Computed values

| formula | space group | system | functional | remark | result |
|---|---|---|---|---|---|
| Mo3NbTiTa | P2/m, #10 | - | GGA-PBEsol | - | electronic DOS in a window of about ±0.4 eV centered on the Fermi energy 0.952 states/eV per atom |
| In2Mn7O6 | C2/m, #12 | - | GGA-PBEsol | - | electronic DOS in a window of about ±0.4 eV centered on the Fermi energy 0.522 states/eV per atom; spin polarisation in the vicinity of the Fermi level -19.63 %; largest atomic spin magnetic moment 3.394 Bohr magnetons |
| CuIn4O7 | C2/m, #12 | at 8 GPa | HSE | - | electronic DOS in a window of about ±0.4 eV centered on the Fermi energy 0.046 states/eV per atom |
| Ag5PtNi3 | Imm2, #44 | spins ferromagnetic | BEEF-vdW | - | electronic DOS in a window of about ±0.4 eV centered on the Fermi energy 0.910 states/eV per atom; spin polarisation in the vicinity of the Fermi level -35.26 %; largest atomic spin magnetic moment 0.394 Bohr magnetons |
| ordered Hf0.5Zr0.5TiAs | Cmmm, #65 | - | v2-sregTM | - | electronic DOS in a window of about ±0.4 eV centered on the Fermi energy 0.582 states/eV per atom |
| AuCuRu4Sc6 | I4/mmm, #139 | +1.5% shear strain between [100] and [001] | r²SCAN | - | electronic DOS in a window of about ±0.4 eV centered on the Fermi energy 0.463 states/eV per atom; strain-induced change in total energy 0.665 meV atom⁻¹; shearing stress (τ) 0.816 GPa |
| Nb10Ta | C2/m, #12 | +0.5% biaxial strain in the (001) plane | GGA-PBEsol | - | electronic DOS in a window of about ±0.4 eV centered on the Fermi energy 1.385 states/eV per atom; strain-induced change in total energy 0.378 meV atom⁻¹; mean in-plane stress σ∥ (positive = tensile) 0.973 GPa |
| GeCoSi | Pnma, #62 | - | LDA | - | electronic DOS in a window of about ±0.4 eV centered on the Fermi energy 0.511 states/eV per atom |
| PI5 | P4/nmm | at 2 GPa | r²SCAN+D3(BJ) | doubtful | electronic DOS in a window of about ±0.4 eV centered on the Fermi energy 0.588 states/eV per atom |
| PtSbS | P213, #198 | - | LDA | - | electronic DOS in a window of about ±0.4 eV centered on the Fermi energy 0.422 states/eV per atom |
| Sn4Ni4Y3 | Immm, #71 | - | LDA | - | electronic DOS in a window of about ±0.4 eV centered on the Fermi energy 0.711 states/eV per atom |
| NpSi3 | P4/mmm, #123 | - | HSE | - | electronic DOS in a window of about ±0.4 eV centered on the Fermi energy 0.433 states/eV per atom; largest atomic spin magnetic moment 3.211 Bohr magnetons |